Calculated properties

1. O on Co(0001) under -3% strain: r2SCAN (VASP) O adsorption energy at 1/4 ML coverage -2.66 eV, differential O adsorption energy from 1/4 to 1/2 ML -1.55 eV, adsorption energy E_ads of the O added between 1/2 and 1 ML -0.65 eV
2. -3%-strained Ir(1 ML)/Pt(111) surface with adsorbed oxygen: r2SCAN (VASP, free layers: 2, k points: 16, layers: 4) O adsorption energy at 1/4 ML coverage -2.19 eV, differential O adsorption energy from 1/4 to 1/2 ML -1.52 eV
3. reaction in which CHF inserts into the bond between H3Si and SiH2CH3: CCSD(T) at the basis limit insertion barrier relative to separated reactants 8.56 kJ mol⁻¹, ΔEr -347.88 kJ mol⁻¹
4. aluminum substituted for silicon at site 1 (next to 3 Ge and 1 Si) in atomic plane 3 of wide sample 7 of an amorphous Ti0.50(Si,Ge)0.50 contact on Si0.5Ge0.5: HSE06 + spin-orbit coupling segregation energy ΔE_seg vs. bulk -0.35 eV, electron injection barrier shift 0.255 eV
5. O* on +4.8%-strained Ni_ML/Cu/Ni(111): the mean of r2SCAN and BEEF-vdW O adsorption energy at 1/4 ML coverage -2.82 eV, differential O adsorption energy from 1/4 to 1/2 ML -1.96 eV, adsorption energy E_ads of the O added between 1/2 and 1 ML -0.46 eV, change in surface work function upon adsorption of 1/4 ML 0.71 eV, wavenumber of the perpendicular mode of adsorbed O at 1/4 ML 455 1/cm, energy of interchanging the first and second layers of the O-covered surface 0.38 eV/atom
6. Ga for Ge in plane 3 (site 3, with 2 Ge and 2 Si as neighbours) at a contact of amorphous Ti0.50(Si,Ge)0.50 on Si0.5Ge0.5, sample 10: r2SCAN (VASP, relaxed) segregation energy ΔE_seg vs. bulk -0.37 eV, electron injection barrier shift 0.350 eV, dopant-induced volume change -3.86 Å3
7. a-Ti0.50Ge0.50/Ge (contact sample 2, dopant: As_Ge, plane 3, site 1, NN: 4 Ge): DFT (r2SCAN) dopant-induced volume change 5.12 Å3, energy retained once the dopant has been removed 0.00074 eV, absolute residual volume change after dopant removal 0.13 Å3
8. Ir Σ5(210) GB with Cl substituting for Ir at the expanded site: HSE06 (our DFT code, on a learned potential's structure, coarse mesh) segregation energy normalized by the number of defects -2.41 eV
9. O* on -4.5%-strained Al_ML/Ag/Al(111): the mean of r2SCAN and BEEF-vdW (remark: a layer is far from its own lattice) O adsorption energy at 1/4 ML coverage -4.28 eV, wavenumber of the perpendicular mode of adsorbed O at 1/4 ML 432 1/cm, energy of interchanging the first and second layers of the O-covered surface 2.1 eV/atom
10. Si hopping along Si³⁺-O-C(for Si⁴⁺) at a Si(110)/SiO2 interface, model D (across 32: Si-O-Si 178°) at +4.0% strain: HSE06 (VASP, on relaxed structures, arrangements: 6, force limit: 0.02) formation energy E_f relative to the atom in bulk crystalline Si 2.50 eV
11. oxygen on Al(111) at -4.8% strain: RPA (GPAW, cutoff ev: 600, free layers: 2, k points: 12, layers: 4) adsorption energy E_ads of the O added between 1/2 and 1 ML -4.43 eV
12. O* on -2%-strained Ru_ML/Rh/Ru(0001): BEEF-vdW (VASP, free layers: 3, k points: 12, layers: 7) O adsorption energy at 1/4 ML coverage -2.72 eV
13. oxygen adsorbed on a single atomic layer of aluminum on niobium (110): the mean of r2SCAN and BEEF-vdW O adsorption energy at 1/4 ML coverage -4.33 eV, wavenumber of the perpendicular mode of adsorbed O at 1/4 ML 345 1/cm, energy of interchanging the first and second layers of the O-covered surface 0.28 eV/atom
14. a-Ti0.50Si0.50/Si (contact sample 10, dopant: B_Si, plane 3, site 2, NN: 4 Si): HSE06 + spin-orbit coupling segregation energy ΔE_seg vs. bulk -0.6 eV, electron injection barrier shift 0.691 eV
15. Cu Σ5(310) GB with C and O interstitials at sites 1 and 2, respectively, and C substituting for Cu at the large-volume site: DFT (r2SCAN) excess volume 1.42 Å, specific grain boundary resistance 2.655 fΩ m²
16. O/Sc(0001): the mean of r2SCAN and BEEF-vdW (remark: may be unconverged) change in surface work function upon adsorption of 1/4 ML 0.05 eV
17. a Σ3(111) grain boundary in Mo with C for its tight atom: r2SCAN (CP2K, on a learned potential's structure, f shell: True, mesh ang: 28, transmission mesh ang: 130) specific grain boundary resistance 1.160 fΩ m²
18. oxygen on Ru(0001), after 30 L of O2 at 200 K: BEEF-vdW (VASP) chemisorption energy of the last oxygen atoms added -1.76 eV, integral adsorption energy per O atom -2.16 eV
19. O on Ni(111) under -2.5% strain: r2SCAN (VASP, four layers) O adsorption energy at 1/4 ML coverage -2.45 eV, differential O adsorption energy from 1/4 to 1/2 ML -1.30 eV, adsorption energy E_ads of the O added between 1/2 and 1 ML 0.45 eV
20. O on Pt(111) under +7.5% strain: the mean of r2SCAN and BEEF-vdW O adsorption energy at 1/4 ML coverage -1.61 eV, differential O adsorption energy from 1/4 to 1/2 ML -1.25 eV, adsorption energy E_ads of the O added between 1/2 and 1 ML -0.33 eV, change in surface work function upon adsorption of 1/4 ML 0.17 eV, wavenumber of the perpendicular mode of adsorbed O at 1/4 ML 358 1/cm, energy of interchanging the first and second layers of the O-covered surface 0.00 eV/atom
21. N-decorated Σ3(112) GB in W (interstitial position 1): HSE06 (our DFT code, on a learned potential's structure, mesh ang: 24) segregation energy normalized by the number of defects -1.91 eV, grain boundary excess energy -1.51 J/m2
22. a-Ti0.50Si0.50/Si (contact sample 14, dopant: Al_Si, plane 4, site 1, NN: 4 Si): a tunnelling model on HSE06 + spin-orbit coupling log₁₀ of contact resistivity ρc in Ω-cm² -9.16
23. Li diffusion via the O-Si⁴⁺-O pathway in amorphous SiO2 (model D, site 18, Si-O-Si bond angles of 116° and 148°): hybrid DFT (HSE06) formation energy E_f relative to the atom in bulk crystalline Si -0.28 eV
24. Sb for Si in plane 1 (site 1, with 4 Si as neighbours) at a contact of amorphous Ni0.50Si0.50 on Si, sample 3: r2SCAN (our DFT code, on VASP's structure, spin orbit: False) segregation energy ΔE_seg vs. bulk -1.14 eV, electron injection barrier shift -0.306 eV
25. second structural variant of the Σ19(116) boundary in molybdenum with the atoms at its large-volume site and its small-volume site removed: DFT (r2SCAN) segregation energy normalized by the number of defects -3.08 eV, grain boundary excess energy 2.168 J/m2, excess volume 0.313 Å, specific grain boundary resistance 0.835 fΩ m²
26. a Σ5(310) grain boundary in Ir with S for its roomy atom: r2SCAN (VASP, on a learned potential's structure, mesh ang: 24, spin orbit: True) segregation energy normalized by the number of defects -2.04 eV
27. O2 on Rh(111), with oxygen at 3/8 ML, beside the pair: the mean of r2SCAN and BEEF-vdW dissociation barrier of O2 0.28 eV, ΔE for dissociative adsorption of O2 -2.04 eV, initial work function before O2 adsorbs 6.17 eV
28. oxygen adsorbed on a single atomic layer of rhodium on silver (111): RPA (VASP, k points: 12) O adsorption energy at 1/4 ML coverage -2.69 eV
29. oxygen on a monolayer of Co on Ni on Cu(111) at +3% strain: r2SCAN (our DFT code, free layers: 2, k points: 12, layers: 4) O adsorption energy at 1/4 ML coverage -3.15 eV
30. Si diffusion via the O–Si⁴⁺–O path around site 13 in a-SiO2 with an O vacancy (∠Si–O–Si = 120°, 151°): hybrid DFT (HSE06) formation energy E_f relative to the atom in bulk crystalline Si 4.50 eV, energy difference for the hop (final minus initial) -0.04 eV, migration energy 1.44 eV
31. O-doped Rh Σ5(310) GB (interstitial site 1): DFT (r2SCAN) excess volume 0.580 Å, specific grain boundary resistance 0.465 fΩ m²
32. tin dopant replacing silicon at film site 1, next to 6 Ti and 2 Si atoms, in sample 11 of an amorphous Ti0.50Si0.50 contact to silicon: HSE06 + spin-orbit coupling segregation energy ΔE_seg vs. bulk 0.48 eV, electron injection barrier shift -0.003 eV